When VRhAl$_5$ (#123) is calculated with r2SCAN, the vanadium 3d density of states at the Fermi energy per eV per vanadium atom is 1.15, the rhodium 4d density of states at the Fermi energy per eV per rhodium atom is 0.27 and the aluminum 3p density of states at the Fermi energy per eV per aluminum atom is 0.19.